DFT results

two-atom system of uncharged H and Hf in free space, most stable electronic state found, E = 0 for the dissociated atoms by scalar-relativistic Hartree-Fock (remark: not checked against measurements) => interaction energy at a separation of 0.07 Å 7911.7 eV, interaction energy at a separation of 0.1 Å 4512.8 eV, interaction energy at a separation of 0.125 Å 3097.7 eV, interaction energy at a separation of 0.15 Å 2228.4 eV, interaction energy at a separation of 0.2 Å 1245.9 eV, interaction energy at a separation of 0.25 Å 752.8 eV
two-atom system of uncharged Co and Ba in free space, most stable electronic state found, E = 0 for the dissociated atoms by scalar-relativistic PBE0 (remark: not checked against measurements) => interaction energy at a separation of 0.3 Å 9130.5 eV, interaction energy at a separation of 0.35 Å 6129.4 eV, interaction energy at a separation of 0.4 Å 4298.4 eV, interaction energy at a separation of 0.45 Å 3041.6 eV, interaction energy at a separation of 0.5 Å 2165.7 eV, interaction energy at a separation of 0.6 Å 1174.2 eV
two-atom system of uncharged Sn and Ta in free space, most stable electronic state found, E = 0 for the dissociated atoms by scalar-relativistic r2SCAN (remark: not checked against measurements; lacks spin-orbit coupling, which matters here) => interaction energy at a separation of 1.1 Å 179.8 eV, interaction energy at a separation of 1.2 Å 117.9 eV, interaction energy at a separation of 1.3 Å 77.42 eV, interaction energy at a separation of 1.4 Å 50.82 eV, interaction energy at a separation of 1.5 Å 33.29 eV, interaction energy at a separation of 1.6 Å 21.68 eV
an isolated pair of neutral Mn and Zn atoms, lowest electronic state found, relative to the separate atoms by scalar-relativistic CCSD(T) (remark: not checked against measurements) => interaction energy at a separation of 0.6 Å 635.8 eV, interaction energy at a separation of 0.7 Å 366.5 eV, interaction energy at a separation of 0.8 Å 224.7 eV, interaction energy at a separation of 0.9 Å 142.0 eV, interaction energy at a separation of 1 Å 90.61 eV, interaction energy at a separation of 1.1 Å 59.05 eV
two-atom system of uncharged Ti and Nb in free space, most stable electronic state found, E = 0 for the dissociated atoms by scalar-relativistic r2SCAN (remark: not checked against measurements) => interaction energy at a separation of 0.25 Å 9411.6 eV, interaction energy at a separation of 0.3 Å 6248.6 eV, interaction energy at a separation of 0.35 Å 4233.8 eV, interaction energy at a separation of 0.4 Å 2923.7 eV, interaction energy at a separation of 0.45 Å 2095.9 eV, interaction energy at a separation of 0.5 Å 1542.2 eV
two-atom system of uncharged Ca and Sb in free space, most stable electronic state found, E = 0 for the dissociated atoms by scalar-relativistic MP2 (remark: not checked against measurements) => interaction energy at a separation of 0.6 Å 1030.7 eV, interaction energy at a separation of 0.7 Å 607.9 eV, interaction energy at a separation of 0.8 Å 380.8 eV, interaction energy at a separation of 0.9 Å 251.3 eV, interaction energy at a separation of 1 Å 171.3 eV, interaction energy at a separation of 1.1 Å 118.0 eV
two-atom system of uncharged C and Sb in free space, most stable electronic state found, E = 0 for the dissociated atoms by scalar-relativistic LDA (remark: not checked against measurements) => interaction energy at a separation of 1.8 Å -4.842 eV
two-atom system of uncharged Zr and Tl in free space, most stable electronic state found, E = 0 for the dissociated atoms by scalar-relativistic r2SCAN (remark: not checked against measurements) => interaction energy at a separation of 0.35 Å 10881.9 eV, interaction energy at a separation of 0.4 Å 7496.9 eV, interaction energy at a separation of 0.45 Å 5246.0 eV, interaction energy at a separation of 0.5 Å 3744.4 eV, interaction energy at a separation of 0.6 Å 2056.1 eV, interaction energy at a separation of 0.7 Å 1206.8 eV
two-atom system of uncharged Si and Bi in free space, most stable electronic state found, E = 0 for the dissociated atoms by scalar-relativistic LDA (remark: not checked against measurements; lacks spin-orbit coupling, which matters here) => interaction energy at a separation of 1.6 Å 8.996 eV, interaction energy at a separation of 1.8 Å 1.187 eV, interaction energy at a separation of 2 Å -2.245 eV, interaction energy at a separation of 2.2 Å -3.449 eV
two-atom system of uncharged Cl and K in free space, most stable electronic state found, E = 0 for the dissociated atoms by scalar-relativistic LDA (remark: not checked against measurements) => interaction energy at a separation of 1 Å 83.80 eV, interaction energy at a separation of 1.1 Å 54.19 eV, interaction energy at a separation of 1.2 Å 36.43 eV, interaction energy at a separation of 1.3 Å 25.90 eV, interaction energy at a separation of 1.4 Å 18.15 eV, interaction energy at a separation of 1.5 Å 11.92 eV
two-atom system of uncharged W and Os in free space, most stable electronic state found, E = 0 for the dissociated atoms by scalar-relativistic ωB97M-V (remark: not checked against measurements; lacks spin-orbit coupling, which matters here) => interaction energy at a separation of 1.1 Å 164.4 eV, interaction energy at a separation of 1.2 Å 97.62 eV, interaction energy at a separation of 1.3 Å 56.92 eV, interaction energy at a separation of 1.4 Å 31.83 eV, interaction energy at a separation of 1.5 Å 16.51 eV, interaction energy at a separation of 1.6 Å 7.350 eV
two-atom system of uncharged Se and Lu in free space, most stable electronic state found, E = 0 for the dissociated atoms by scalar-relativistic PBE0 (remark: not checked against measurements) => interaction energy at a separation of 0.35 Å 8340.4 eV, interaction energy at a separation of 0.4 Å 5645.7 eV, interaction energy at a separation of 0.45 Å 3962.0 eV, interaction energy at a separation of 0.5 Å 2851.7 eV, interaction energy at a separation of 0.6 Å 1517.1 eV, interaction energy at a separation of 0.7 Å 834.9 eV